amorphous InZnO_x (In/Zn = 5/1), In atom (bonded to 6 O; 3.88 Å from the defect) at interstitial H (charge +1; as a hydroxyl; nearest metals Zn at 2.4 Å, In at 2.7 Å, In at 2.8 Å, In at 3.0 Å and In at 3.5 Å) by LAK on r2SCAN geometries (remark: such values missed their lab check, which had only other elements; a learned potential made the glass) -> ¹¹⁵In NQCC (C_Q) 117 MHz
amorphous In-Ga-Zn oxide (In:Ga:Zn = 3:1:1), In atom (with a share of the trapped electrons; neighbours O at 2.05, 2.14, 2.26 and 2.26 Å; nearest metal In at 3.01 Å; 1.89 Å from the defect) at an O vacancy (charge 0; the missing O was bonded to 3 In; nearest metals In at 1.7 Å, In at 1.9 Å, In at 2.0 Å, In at 3.6 Å and Zn at 3.7 Å) by LAK on r2SCAN geometries (remark: such values missed their lab check, which had only other elements; a learned potential made the glass) -> ¹¹⁵In NQCC (C_Q) -169 MHz, electric field gradient asymmetry parameter 0.35
non-crystalline InGaZnO4 formed by cooling at 3 kelvin per picosecond, In atom (bonded to 5 O; 3.78 Å from the defect) at an O vacancy with one H 2.4 Å away (charge -1; as H on metal; the missing O was bonded to 2 Ga and 1 Zn; the metals nearest to the vacant site are Zn at 1.4 Å, Ga at 1.4 Å, Ga at 2.0 Å, Zn at 3.4 Å and Zn at 3.7 Å) by LAK on r2SCAN geometries (remark: such values missed their lab check, which had only other elements; a learned potential made the glass; it may ionize in a larger cell; metals trap two of the electrons, and in HSE06 such forms are almost never as stable as charge +1) -> ¹¹⁵In NQCC (C_Q) -135 MHz
amorphous oxide with a metal composition of In:Ga:Zn = 1:4:1, In atom (bonded to 6 O; 2.63 Å from the defect) at interstitial H (charge +1; as a hydroxyl; nearest metals Zn at 2.5 Å, Ga at 2.6 Å, In at 2.6 Å, Ga at 2.8 Å and Ga at 2.8 Å) by HSE06 on r2SCAN geometries (remark: such values missed their lab check, which had only other elements; a learned potential made the glass; includes a lasting rearrangement of the glass) -> ¹¹⁵In NQCC (C_Q) 379 MHz
amorphous InGaO_x (In/Ga = 1/5), In atom (bonded to 6 O at 2.12 to 2.30 Å), melt-quench model no. 8, without defects by r2SCAN with semicore states (remark: such values missed their lab check, which had only other elements; a learned potential made the glass; the sign means little, as η is near 1) -> ¹¹⁵In NQCC (C_Q) 211 MHz
amorphous oxide with a metal composition of In:Ga:Zn = 1:1:2, In atom (bonded to 5 O at 2.07 to 2.33 Å), melt-quench model no. 7, without defects by r2SCAN with semicore states (remark: such values missed their lab check, which had only other elements; a learned potential made the glass) -> ¹¹⁵In NQCC (C_Q) 154 MHz
In2O3 (amorphous), In atom (bonded to 5 O; 3.90 Å from the defect) at interstitial H (charge -1; as H on metal; nearest metals In at 1.9 Å, In at 2.0 Å, In at 2.9 Å, In at 3.3 Å and In at 3.4 Å) by DFT (r2SCAN) (remark: such values missed their lab check, which had only other elements; a learned potential made the glass; the structure isn't a minimum in HSE06; usually not the lowest form at this charge; the sign means little, as η is near 1) -> ¹¹⁵In NQCC (C_Q) -170 MHz, electric field gradient asymmetry parameter 0.90
amorphous In-Zn oxide (In:Zn = 1:1), In atom (bonded to 5 O; 2.60 Å from the defect) at interstitial H (charge +1; as a hydroxyl; nearest metals In at 2.6 Å, Zn at 2.6 Å, In at 2.6 Å, In at 2.7 Å and In at 3.2 Å) by DFT (r2SCAN) (remark: such values missed their lab check, which had only other elements; a learned potential made the glass) -> ¹¹⁵In NQCC (C_Q) -350 MHz, electric field gradient asymmetry parameter 0.86